Simulation summary

Formula	Symmetry	System	Method	Remark	Result
monoclinic HfO2	P21/c	Br on O's site, charge 0, spin 1/2, on the O site with 3 Hf at a mean 2.08 Å, about C1 symmetry, nucleus: Hf with 7 O at 2.05 to 2.26 Å, 5.48 Å from the atom with the most spin	DD-PBE0 on HSE06 geometries	-	net spin on the atom (in its Voronoi cell) 0.005 electrons
hydroxylated α-cristobalite SiO2(101) (single silanols, 4.9 OH/nm²)	-	band of the symmetric Sn-N stretch of N bonded to two C and Sn (mixed with the skeletal bend at N bonded to two C and Sn; one mode per cell) at the reacting site after the step O-SiMe3* + Sn(NMe2)4 → O-Sn(NMe2)3* + SiMe3(NMe2) (earlier: SiMe3(NMe2) binds at O-H and loses NMe2 as HNMe2), cell covering 1.6 square nanometres	rev-vdW-DF2	not checked against measurements; the product may have lower forms	infrared intensity (per cell, field normal to the surface) 0.7 km/mol
amorphous SnO2	-	reaction Sn-O + H2O → Sn-OH + H-O of one molecule with one Sn-O bond, at one 2.05 Å bond picked for a low transition state, with the attacked Sn bonded to 5 O, and the leaving O to 3 Sn at angles of 106° and 126° to the bond	r²SCAN on r²SCAN+rVV10 geometries	barely checked against measurements; a learned potential made the glass; other bonds change too; probably about 0.2 eV too low, to judge by coupled cluster on molecules; the search is unsure in glasses with a metal; next to no barrier is left with zero-point energy; the attacked bond doesn't fully break	activation barrier (from the molecule's lowest state beside the bond) 0.03 eV
isolated AlN(100) slab of 8 cation planes built from the B1 (Fm-3m) phase	-	2×2 in-plane cell, uptake of 2 HF per face per 32 Å²	PBEsol on r²SCAN+rVV10 geometries	not checked against measurements	energy of the crystal that it was cut from relative to the bulk wurtzite (P63mc) phase 207.2 meV per cation
saddle point for O migration into the Ni/Si-terminated (010) surface of NiSi	-	axes b < a < c, the most weakly bound atom of an adsorbed layer of 10.4 O atoms/nm² (6 per cell), with the others left on the surface, between its most stable site on the surface and that up to 2.15 Å deep	rev-vdW-DF2	a whole plane shifted sideways, so it may depend on the slab's size	height of O above the clean surface's top atoms -0.41 Å; distance from O to the nearest Si 1.71 Å; distance from O to the nearest Ni 2.02 Å; distance from O to the nearest other O of the layer 2.46 Å; Bader charge of O -1.53 e
reaction TiCl* → Ti* + Cl* on Al-terminated Al3Ti(110) precovered with 10.7 C per nm²	-	1.4 nm² of surface per periodic cell	r²SCAN+rVV10//rev-vdW-DF2	the same calculation in rev-vdW-DF2 missed its lab check on clean surfaces' barriers; the surface itself rearranges; an adsorbed state may be short-lived; the layer has a lower arrangement that the search missed; may include a further rebuilding of the surface	activation barrier from the adsorbed reactant 0.28 eV
the aqueous cleavage of the Hf-O bond of Hf(OH)3-OHf(OH)3 (a cluster model of HfO2) by H3PO4	-	1 further explicit water, etchant at 1 mol/L, an alternative to the lowest path found, a path on which the metal first binds the new group	PBE0-D3(BJ)/SMD//B3LYP-D4	this method missed its lab check; the metal has fewer neighbors than in many solids, so may react far more easily than its film; the metal may hold too few waters; ωB97M-V's barriers on metals are below measured ones; forms with a further bridge, which can be much lower, were left out	Gibbs energy barrier at 25 °C (largest rise from the reactants or any minimum reached first) 51.8 kJ/mol
CH3OH* dissociation into CH2OH* + H* on the Ir(111) surface at an acac coverage of 1.9 nm⁻²	-	1.61 nm² cell, acac: acetylacetonate	harmonic transition-state theory on RPBE//rev-vdW-DF2	the reactant is unbound in this method, so this means little	log10 of the forward rate constant in s⁻¹ (200 °C) 8.5; log10 of the forward rate constant in s⁻¹ (300 °C) 9.3; log10 of the forward rate constant in s⁻¹ (400 °C) 10.0
Ga2O3 in the amorphous phase	-	O atom (neighbours Ga at 1.82 Å (which has 4 O), Ga at 1.89 Å (4 O), Ga at 1.93 Å (4 O)), quenched sample no. 5, free of defects, convolved with a 1 eV broadening function, energies calibrated on the observed peak of ZnO	r²SCAN with a full core hole	such values missed their lab check; a learned potential made the glass	onset of the O K-edge absorption (where the cross-section reaches 0.25 Mb) 533.12 eV; centroid of the O K-edge absorption (over 528 to 548 eV) 538.86 eV; peak energy of the O K-edge absorption (1st of 2 peaks) 534.5 eV; peak energy of the O K-edge absorption (2nd of 2 peaks) 538.1 eV
trimolybdenum silicide (Mo3Si)	Pm-3n	Cr3Si-type phase, stretched in the [111] direction under uniaxial stress conditions	DFT (r2SCAN)	-	volume change (at 1% tensile strain) 0.4 %; volume change (at 2.5% tensile strain) 1.0 %; volume change (at 5% tensile strain) 2.0 %; volume change (at 7.5% tensile strain) 3.1 %; volume change (at 10% tensile strain) 4.2 %; volume change (at 12.5% tensile strain) 5.3 %
amorphous multicomponent oxide with In, Ga and Zn cations in a mole ratio of 2:1:2	-	Ga atom (bonded to 4 O; 3.54 Å from the defect) at an O vacancy (charge +2; the missing O was bonded to 2 In, 1 Ga and 1 Zn; nearest metals Ga at 1.6 Å, Zn at 1.9 Å, In at 2.5 Å, In at 2.7 Å and In at 3.3 Å)	LAK on r²SCAN geometries	such values missed their lab check; a learned potential made the glass; includes a lasting rearrangement of the glass	quadrupole coupling C_Q of ⁷¹Ga -22.5 MHz
indium phosphide (InP)	P63mc	WZ, (10-10)[-12-10] shear loading, other σ_ij = 0	RPBE	the same calculation in r2SCAN missed its lab check	ideal shear strength (first peak of the true stress) 5.33 GPa
Ru(0001), with a quarter layer of O in hcp hollows (2×2)	-	band of the symmetric N-C stretch of CH3 bonded to N (4 modes per cell) at the reacting site after the step Hf(NMe2)4 → Hf(NMe2)3* + NMe2*, 1.0 nm² cell	DFT-PBEsol	not checked against measurements; the product may have lower forms	infrared intensity (per cell, field normal to the surface) 43 km/mol
amorphous oxide of Ga and Zn in the atomic ratio 2:1	-	Ga atom (bonded to 4 O; 3.48 Å from the defect) at an O vacancy (charge +2; the missing O was bonded to 2 Ga and 2 Zn; nearest metals Ga at 2.1 Å, Zn at 2.2 Å, Ga at 2.4 Å, Ga at 3.5 Å and Zn at 3.5 Å)	DFT (r2SCAN)	such values missed their lab check; a learned potential made the glass; includes a lasting rearrangement of the glass	quadrupole coupling C_Q of ⁷¹Ga 13.5 MHz; field-gradient asymmetry η 0.72
ordered Hf0.5Zr0.5O2	Pc	Ti_Hf-La_Hf, ordered phase of the alloy, minimum-energy defect configuration at each q	hybrid DFT (HSE06)	the pair may not be bound; its two charges lie on unlike sites or axes; not checked against measurements	transition level above valence band (-2/-3) 5.26 eV; pressure coefficient of the transition level's height above the valence band (-2/-3) 26 meV/GPa; pressure coefficient of the transition level's depth below the conduction band (-2/-3) -15 meV/GPa
hexagonal lanthanum oxide	-	Sr_La-Si_La, q = -2, point group C1	PBEsol at r²SCAN's lattice	the structure may be metastable in r2SCAN	mean distance from Si to 2 O neighbours (for the defect's Si) 1.733 Å
lone Na ad-atom on Rh(100)	-	-	transition-state theory on RPBE with r²SCAN+rVV10's prefactor	the same calculation in r2SCAN+rVV10 missed its lab check on barriers; only a scale, as the barrier is under 3 kT	rate per path of hopping in the easiest direction (250 °C) 1.6e+11 s⁻¹; rate per path of hopping in the easiest direction (400 °C) 2.8e+11 s⁻¹
HfAl2O5 glass	-	reaction Al-O + H2 → Al-H + H-O of one molecule with one Al-O bond, at a 1.79 Å scissile bond chosen as representative, where the attacked aluminum has 4 O ligands and the leaving oxygen binds 1 Al and 2 Hf at 120° and 128° to the bond	r²SCAN on r²SCAN+rVV10 geometries	not checked against measurements; a learned potential made the glass; the search is unsure in glasses with a metal	energy of the molecule beside the bond before it reacts (relative to the free gas and the empty glass) 0.36 eV
rhodium aluminide (RhAl)	Pm-3m	Au_Rh	DFT (r2SCAN)	not checked against measurements	solution energy (against bulk Au and bulk Rh) 2.56 eV
HfO2 on In3GaZn2O8 (both amorphous)	-	Ga atom (bonded to 4 O at 1.80 to 1.94 Å; 3.7 Å from the defect's centre; 1.1 Å into the amorphous In3GaZn2O8 from the interface) at an O vacancy with added 2 H (charge +4; 0.3 Å into the amorphous In3GaZn2O8 from the interface) in a stack	HSE06 ΔSCF	atoms' shifts narrowly missed their lab check; one small model of the interface; includes a wider rearrangement of the stack; the passivant doesn't stay bonded at the defect	core-level Ga 2p binding-energy shift (relative to the same atom without the defect) 0.91 eV
Ta5N6	P63/mcm	O migration by the interstitial mechanism, in the fastest direction, along [001], under 1 bar each of H2O and H2, as if the solution stayed dilute and no compound formed	r²SCAN + harmonic transition-state theory	not checked against measurements; the real crystal is probably full of vacancies, unlike this ideal one; a lower path may have been missed	log10 of the permeability in atoms/(m s) (100 °C) -46.8; log10 of the permeability in atoms/(m s) (400 °C) -16.9; log10 of the permeability in atoms/(m s) (800 °C) -2.8
Ru/Pd(111) (single adatom, B step, triangular microfacet)	-	-	DFT-PBEsol	the adatom is metastable, as it's lower once it enters or rearranges the surface	energy at the step's foot relative to the terrace -1.190 eV
zinc blende Si0.5Ge0.5	-	Mn_Si, an ordered alloy, charge -2, spin 5/2, about Td symmetry, nucleus: Si with 4 Ge at 2.39 to 2.40 Å, 7.88 Å from the atom with the most spin, mean of 12 alike	DD-PBE0 on HSE06 geometries	the isotropic part lacks core polarization	isotropic ²⁹Si hyperfine coupling a -0.86 MHz; axial ²⁹Si hyperfine coupling b (A∥ = a + 2b) -0.15 MHz
amorphous multicomponent oxide with In, Ga and Zn cations in a mole ratio of 1:1:4	-	Zn atom (bonded to 4 O; 3.20 Å from the defect) at interstitial H (charge +1; as a hydroxyl; nearest metals Zn at 2.3 Å, Ga at 2.6 Å, Ga at 2.7 Å, In at 2.9 Å and Zn at 2.9 Å)	HSE06 on r²SCAN geometries	such values missed their lab check; a learned potential made the glass	quadrupole coupling C_Q of ⁶⁷Zn -14.1 MHz